Ba4O16Si3Ti3 in Pc by r2SCAN => ΔE_f -3.30 eV per atom